Rh$_2$HfGa [Fm$\bar{3}$m] / r²SCAN / nearest neighbours (Rh–Ga) 2.71 Å / nearest neighbours (Rh–Hf) 2.71 Å
SrMg$_4$In [Pmma] / r²SCAN / nearest neighbours (Mg–In) 2.81 Å / nearest neighbours (Sr–In) 3.28 Å
Sr$_2$ZnSbAs [Cmc2$_1$] / r2SCAN+rVV10 / nearest neighbours (Zn–As) 2.59 Å / nearest neighbours (Zn–Sb) 2.87 Å / nearest neighbours (Sr–As) 3.03 Å
PaO(AsO4) [C2/c] / r²SCAN / nearest neighbours (As–O) 1.68 Å / nearest neighbours (Pa–O) 2.09 Å
BaPd3Sb [Imma] / r²SCAN / nearest neighbours (Pd–Sb) 2.62 Å / nearest neighbours (Ba–Pd) 3.26 Å
Ba2MgAg [Cmcm] / r²SCAN / nearest neighbours (Mg–Ag) 2.87 Å / nearest neighbours (Ba–Ag) 3.57 Å
GeNTe [C2/m] / r2SCAN+rVV10 / nearest neighbours (N–N) 1.10 Å / nearest neighbours (Ge–Te) 2.69 Å
C$_{14}$H$_9$BrN$_2$O$_2$ [P2$_1$] / r2SCAN+rVV10 / nearest neighbours (H–O) 0.99 Å / nearest neighbours (C–H) 1.08 Å / nearest neighbours (C–N) 1.31 Å / nearest neighbours (C–O) 1.34 Å / nearest neighbours (C–C) 1.38 Å / nearest neighbours (C–Br) 1.90 Å